Simulation summary

monoclinic CsAgMgTe2 [P2_1/c]
functional: r²SCAN+rVV10
volumetric mass density: 5.27 g cm⁻³
energy relative to competing phases: 58 meV/atom
cohesive energy (E_coh): 3.04 eV per atom

monoclinic CoAlV2O8 [P2]
functional: DFT (r2SCAN)
volumetric mass density: 4.84 g cm⁻³
energy relative to competing phases: 58 meV/atom
cohesive energy (E_coh): 5.74 eV per atom

orthorhombic Ba2CdSe3 [Pnma]
functional: r²SCAN+rVV10
volumetric mass density: 5.53 g cm⁻³
energy relative to competing phases: 16 meV/atom
cohesive energy (E_coh): 4.17 eV per atom

CaYAlO4 [I4mm]
functional: DFT (r2SCAN)
volumetric mass density: 4.67 g cm⁻³
energy relative to competing phases: 16 meV/atom
cohesive energy (E_coh): 6.53 eV per atom

CaPdSb [F-43m]
functional: DFT (r2SCAN)
volumetric mass density: 6.14 g cm⁻³
energy relative to competing phases: 110 meV/atom
cohesive energy (E_coh): 3.81 eV per atom
N(E_F): 0.74 per eV per atom

tetragonal Zr7Sn [P4/mmm]
functional: DFT-LDA
volumetric mass density: 7.36 g cm⁻³
N(E_F): 1.04 per eV per atom

Zn2P2S6 [C2/m]
functional: r²SCAN+D4
volumetric mass density: 3.22 g cm⁻³
energy relative to competing phases: 0 meV/atom
experiment: density 3.207 g/cm³ (monoclinic, calculated from X-ray cell)

tetragonal ScNi2B2C [I4/mmm]
functional: DFT (r2SCAN)
volumetric mass density: 5.43 g cm⁻³
energy relative to competing phases: -8 meV/atom
cohesive energy (E_coh): 6.09 eV per atom
N(E_F): 0.54 per eV per atom

trigonal Y4ScSi3 [P-31m]
functional: DFT (r2SCAN)
volumetric mass density: 4.26 g cm⁻³
energy relative to competing phases: 0 meV/atom
cohesive energy (E_coh): 5.10 eV per atom
N(E_F): 0.56 per eV per atom

tetragonal KCdPS4 [I-4]
functional: r²SCAN+rVV10
volumetric mass density: 3.04 g cm⁻³
energy relative to competing phases: 0 meV/atom
cohesive energy (E_coh): 3.38 eV per atom

K3(NO2)2I [Cm]
functional: DFT (r2SCAN)
volumetric mass density: 2.38 g cm⁻³
energy relative to competing phases: 19 meV/atom
cohesive energy (E_coh): 3.58 eV per atom

Al3PS6 [R-3]
functional: DFT (r2SCAN)
volumetric mass density: 2.78 g cm⁻³
energy relative to competing phases: 179 meV/atom
cohesive energy (E_coh): 4.01 eV per atom

LiZr2Te2S [R-3m]
functional: hybrid DFT (HSE06)
volumetric mass density: 6.00 g cm⁻³

Ba2H2Te [I4/mmm]
functional: r²SCAN+rVV10
volumetric mass density: 5.08 g cm⁻³
energy relative to competing phases: -8 meV/atom
cohesive energy (E_coh): 3.58 eV per atom

rhombohedral Pd3InBiSe2 [R-3m]
functional: DFT (PBE)
volumetric mass density: 8.79 g cm⁻³
energy relative to competing phases: 46 meV/atom
cohesive energy (E_coh): 3.41 eV per atom
N(E_F): 0.46 per eV per atom

monoclinic Li2In3 [C2/m]
functional: DFT (r2SCAN)
volumetric mass density: 5.58 g cm⁻³
cohesive energy (E_coh): 2.34 eV per atom
N(E_F): 0.306 per eV per atom

cubic Li2IrSn [F-43m]
functional: DFT (PBEsol)
volumetric mass density: 9.01 g cm⁻³
N(E_F): 0.38 per eV per atom

tetragonal RbNaS [P4/nmm]
functional: r²SCAN+rVV10
volumetric mass density: 2.86 g cm⁻³
energy relative to competing phases: -48 meV/atom
cohesive energy (E_coh): 2.98 eV per atom

orthorhombic Tl2NiSe2 [Pbam]
functional: r²SCAN+rVV10
volumetric mass density: 8.70 g cm⁻³
energy relative to competing phases: 7 meV/atom
cohesive energy (E_coh): 3.40 eV per atom
N(E_F): 0.05 per eV per atom

cubic Ba2InTaO6 [Fm-3m]
functional: DFT (r2SCAN)
volumetric mass density: 7.73 g cm⁻³
energy relative to competing phases: -71 meV/atom
cohesive energy (E_coh): 6.13 eV per atom

tetragonal ordered PtCd0.5Zn0.5 [P4/mmm]
functional: DFT (r2SCAN)
volumetric mass density: 15.06 g cm⁻³
energy relative to competing phases: 62 meV/atom
cohesive energy (E_coh): 3.94 eV per atom
N(E_F): 0.24 per eV per atom

BiI2Br [C2/m]
functional: r²SCAN+rVV10
volumetric mass density: 5.69 g cm⁻³
energy relative to competing phases: 33 meV/atom
cohesive energy (E_coh): 2.31 eV per atom

CsCN [Pmmn]
functional: DFT (r2SCAN)
volumetric mass density: 2.80 g cm⁻³
energy relative to competing phases: 99 meV/atom
cohesive energy (E_coh): 4.73 eV per atom
experiment: CsCN (cubic, Pm-3m): density 3.34 g/cm³ (298 K)

tetragonal V2OsSi2 [P4/mbm]
functional: DFT (r2SCAN)
volumetric mass density: 8.98 g cm⁻³
energy relative to competing phases: 138 meV/atom
cohesive energy (E_coh): 5.79 eV per atom
N(E_F): 0.68 per eV per atom